{"formula": "MgB2S4", "sg": "#87", "xc": "SevenNet-l3i5 (machine-learned potential)", "B_0 [GPa]": 30}
{"formula": "MgIr2Al2", "sg": "#59", "xc": "DFT (PBEsol)", "B_0 [GPa]": 148}
{"formula": "CaZnAs", "sg": "#12", "xc": "hybrid DFT (HSE06)", "B_0 [GPa]": 53}
{"formula": "δ-SnAu", "sg": "#194", "xc": "PET-OMat-S (machine-learned potential)", "B_0 [GPa]": 67}
{"formula": "NbTi2Si2C5", "sg": "#156", "xc": "DFT (PBEsol)", "B_0 [GPa]": 189}
{"formula": "Y4PtNi3", "sg": "I4/mmm", "xc": "DFT (PBEsol)", "B_0 [GPa]": 100}
{"formula": "Y2PdZn", "sg": "#123", "xc": "hybrid DFT (HSE06)", "B_0 [GPa]": 75}
{"formula": "ScTaO4", "sg": "#1", "xc": "MACE-MPA-0+D3(BJ) (machine-learned potential)", "B_0 [GPa]": 168}